Simulation summary

crystal	symmetry	case	functional	remark	vacuum work function [eV]
Fe<sub>3</sub>Ir<sub>8</sub> (100) surface	No. 12	8.1 Å film	HISS	doubtful	4.88
CaNbBi<sub>2</sub>O<sub>8</sub> (010) surface	No. 65	10.7 Å film	r2SCAN+D3(BJ)-ATM	-	6.03
Ti<sub>2</sub>Al<sub>3</sub> (110) surface	No. 83	13.3 Å film	r2SCAN	-	3.75
NpSi	Cmcm	(001) surface, 6.8 Å film	HSE06	-	3.87
Au<sub>3</sub>Zn (11-20) surface	No. 187	4.4 Å film	r2SCAN	doubtful	4.80
CsK<sub>2</sub>Au<sub>2</sub> (100) surface	No. 36	7.7 Å film	HSE06	-	1.89
IrSbAs (001) surface	No. 14	8.8 Å film	r2SCAN	-	4.78
Ca<sub>3</sub>Zn<sub>2</sub>Si<sub>4</sub> (010) surface	No. 12	4.1 Å film	SOGGA	-	3.64
BaSrGe<sub>3</sub> (001) surface	No. 63	4.2 Å film	r2SCAN	-	2.89
Sr<sub>2</sub>Ca<sub>6</sub>Ir (111) surface	No. 225	19.5 Å film	r2SCAN	-	2.75
Rh<sub>2</sub>PtIn (100) surface	No. 139	6.0 Å film	PBEsol	-	4.96
B<sub>2</sub>NP (100) surface	No. 115	4.3 Å film	HSE06	doubtful	5.66
MgLaCu2Al	I-4m2	(100) surface, 6.2 Å film	r2SCAN+SOC	-	3.46
CaYCu<sub>2</sub>Ga<sub>4</sub> (110) surface	No. 38	3.6 Å film	HSE06	-	3.05
TiRh<sub>2</sub>Sn (100) surface	No. 139	6.1 Å film	PBEsol	-	4.39
FeAlGe (001) surface	No. 129	21.9 Å film	HSE06	-	3.86
YAg2In	Fm-3m	(110) surface, 4.9 Å film	LDA	-	4.11
AuCu3Sn2Bi2	P3m1	(11-20) surface, 10.7 Å film	EV93	-	3.75
Ba<sub>2</sub>InO<sub>4</sub> (001) surface	No. 139	6.6 Å film	SG4	-	3.83
Fe<sub>5</sub>Ni (010) surface	No. 12	10.9 Å film	PBEsol	not the ground state	4.03
Ni<sub>6</sub>BSn<sub>2</sub> (111) surface	No. 225	4.3 Å film	HSE06	doubtful	4.78
WSnS2Te2	Cm	sheet, 1 layer	r2SCAN+rVV10	doubtful	5.35
LaPdP (11-20) surface	No. 194	6.3 Å film	PBEsol	-	3.54
Sr2Pt2Al3	C2/m	(001) surface, 6.5 Å film	PBEsol	-	3.63
CoIn<sub>8</sub> (10-10) surface	No. 189	13.5 Å film	HSE06	-	4.01
Mo<sub>4</sub>C<sub>3</sub> (11-20) surface	No. 160	6.0 Å film	r2SCAN	-	4.24
NbWMo<sub>3</sub> (100) surface	No. 107	11.1 Å film	rev-vdW-DF2	-	3.78
CuIn<sub>5</sub> (100) surface	No. 140	10.4 Å film	WC	-	3.86
Y<sub>5</sub>Sc<sub>4</sub>In<sub>4</sub> (101) surface	No. 87	13.2 Å film	HSE06	-	3.21
RhCu<sub>4</sub>Al<sub>5</sub> (110) surface	No. 83	9.3 Å film	HISS	-	4.17
Ta<sub>2</sub>NiGe (001) surface	No. 11	13.1 Å film	r2SCAN+rVV10	-	4.00
Ti2VSi3	Amm2	(010) surface, 3.7 Å film	LDA	-	4.72